DFT results

crystal & space group & case & method & remark & distance from lanthanum to the closest atom in its first coordination shell [angstrom] \\
\hline
GaAlZn$_{2}$Au$_{4}$La$_{2}$ & C222, no. 21 & +1.8% shear strain between [100] and [010] & r2SCAN & doubtful: the k-mesh, or the interpolation on it, may be too coarse & 3.340 \\